1. HfSSe (P3m1, No. 156), +1.5% biaxial strain in the (0001) plane: PBE+D3(BJ) min. optical phonon freq. at Γ (imag. as negative) 111.0 1/cm
2. B2CoCr (Amm2, No. 38): PET-OMat-S (machine-learned potential) formation energy from the elements -0.37 eV per atom
3. CsO6W2 (Fd-3m, No. 227), -4.5% biaxial strain in the (001) plane, other dimensions held: GGA-PBEsol avg. NN distance rNN 2.027 angstrom, shortest O–neighbor distance in the first coordination shell 1.895 angstrom, d_max from O to its first coordination shell 1.901 angstrom
4. GeO4Zr (Cmmm, No. 65), +2% uniaxial strain along [100]: GGA-PBEsol d_max from O to its first coordination shell 2.120 angstrom, mean transverse strain ε_trans -0.392 %
5. ordered Sc0.8In0.2N (C2/m, No. 12): GGA-PBEsol average nearest-neighbor distance at the 6-coordinate In site 2.312 angstrom
6. ordered PbTe0.5S0.5 (Ima2, No. 46): GGA-PBEsol calculated bandgap 0.00 eV
7. Y6ScAlN8 (C2/m), +0.5% biaxial strain in the (001) plane: GGA-PBEsol a 21.95 angstrom, b 3.357 angstrom, length of lattice vector c 5.798 angstrom, ρ 5.604 g/cm3, avg. NN distance rNN 2.345 angstrom, shortest N–neighbor distance in the first coordination shell 2.242 angstrom
8. delta′-NNb: GGA-PBEsol ρ 8.516 g/cm3, avg. NN distance rNN 2.193 angstrom, a 2.958 angstrom, length of lattice vector c 5.504 angstrom, shortest Nb nearest-neighbor distance 2.193 angstrom; vs lab value: a = 2.968, c = 5.548 Å (hexagonal); NNb (phase not stated): density 8470 kg/m³
9. Ba2Ge (Pnma, No. 62), +2% uniaxial strain along [100], other dimensions held: GGA-PBE avg. NN distance rNN 3.377 angstrom, shortest Ba–neighbor distance in the first coordination shell 3.361 angstrom, d_max from Ba to its first coordination shell 3.694 angstrom
10. Nb2CuAl (Pmmm), +1% biaxial strain in the (001) plane: r²SCAN volume per atom 15.9 Å3/atom
11. ordered PtGe0.25Si0.75 (R3m, No. 160): GGA-PBEsol volume per atom 15.0 Å3/atom
12. Ag6InSi (P4/mmm): PET-OMAD-S (machine-learned potential) elastic modulus C44 31.31 GPa, ν_VRH 0.405, longitudinal wave speed cL in a polycrystal 3.690 km s⁻¹, polycrystalline transverse sound velocity 1.474 km s⁻¹, ΘD (elastic) 193.6 K
13. GaSn (Pm-3m): SevenNet-0 (machine-learned potential) formation energy from the elements 0.04 eV per atom
14. ordered Hg0.5Zn0.5Se0.5Te0.5 (R3m, No. 160), -1.2% biaxial strain in the (0001) plane: GGA-PBE strain energy Es 2.252 meV/atom, half-trace of the in-plane stress tensor (compression negative) -1.017 GPa
15. O6Pb2SnTi (P4/mmm, No. 123): r²SCAN calculated bandgap 2.20 eV
16. ordered Cd0.5Zn0.5S0.75Se0.25 (P3m1, No. 156): GGA-PBEsol G_VRH 22.07 GPa, isotropic Young's modulus in the Voigt–Reuss–Hill (VRH) scheme 59.39 GPa, elastic modulus C11 90.46 GPa, elastic modulus C12 49.13 GPa, elastic modulus C13 44.28 GPa
17. PbCdH4 (P4/mmm): WC density of electronic states g(E) within roughly 0.2 eV on either side of the Fermi level 0.135 states/eV per atom
18. ordered Sn0.25Si0.25Ge0.5O2 (P-1, No. 2), +1% biaxial strain in the (001) plane: BLYP calculated minimum direct energy gap 1.019 eV
19. ordered K0.5Li0.5HTe (Pm, No. 6), +1.6% uniaxial strain along [001]: GGA-PBE a 4.797 angstrom, b 5.197 angstrom, length of lattice vector c 7.286 angstrom, ρ 2.875 g/cm3, avg. NN distance rNN 2.031 angstrom, shortest Li–neighbor distance in the first coordination shell 2.344 angstrom
20. Na3BrI2 (P-3m1): GGA-PBE volume per atom 32.3 Å3/atom
21. Ta2Nb3N5 (C2/m), at 8 GPa: r²SCAN a 10.35 angstrom, b 3.044 angstrom, length of lattice vector c 7.604 angstrom, ρ 11.22 g/cm3, avg. NN distance rNN 2.142 angstrom, shortest N–neighbor distance in the first coordination shell 2.067 angstrom
22. NiPdPt2Si4 (Pm, No. 6), +2% biaxial strain in the (100) plane, other dimensions held: GGA-PBEsol avg. NN distance rNN 2.392 angstrom, shortest Si–neighbor distance in the first coordination shell 2.359 angstrom, d_max from Si to its first coordination shell 2.760 angstrom
23. AuKLi2O2 (Imm2, No. 44): vdW-DF-C09 total energy with respect to the I4mm-ordered phase 284.4 meV/atom
24. ordered W0.5Mo0.5Al5 (P312, No. 149), -1% biaxial strain in the (0001) plane: GGA-PBEsol volume per atom 15.0 Å3/atom
25. N3NbTa2 (P-6, No. 174), -1% biaxial strain in the (10-10) plane: GGA-PBEsol (remark: doubtful: the average over energy may be far from the value at the Fermi level itself, and can even change the other way) density of electronic states g(E) within roughly 0.2 eV on either side of the Fermi level 0.104 states/eV per atom
26. Fe2Si2Zr (I4/mmm, No. 139), +2.4% biaxial strain in the (001) plane, other dimensions held: r²SCAN calculated bandgap 0.00 eV
27. CoRuSi2 (P2_1, No. 4): rev-vdW-DF2 density of electronic states g(E) within roughly 0.2 eV on either side of the Fermi level 0.630 states/eV per atom, spin polarisation in the vicinity of the Fermi level -10.58 %, maximum site-projected spin moment 0.508 μB
28. Cu2CoPtAl4 (Cmmm), +2% biaxial strain in the (100) plane: GGA-PBEsol d_max from Pt to its first coordination shell 3.024 angstrom, out-of-plane strain ε⊥ for the (100) orientation -2.623 %
29. 3C-CSi, +1.5% uniaxial strain along [110]: HSE06@PBE calculated minimum direct energy gap 5.616 eV; vs lab value: unstrained CSi (cubic, F-43m): smallest direct gap 6.0 eV (300 K)
30. KMgYN2 (P-4m2), at 3 GPa: DFT-LDA (remark: doubtful) hole effective mass mh* harmonically averaged over directions 2.272 mₑ
31. WMoGe2Si2 (Amm2): r²SCAN density of electronic states g(E) within roughly 0.2 eV on either side of the Fermi level 0.107 states/eV per atom
32. SnGeSi4N8 (Pm): GFN1-xTB (tight binding) hole effective mass mh* harmonically averaged over directions 2.431 mₑ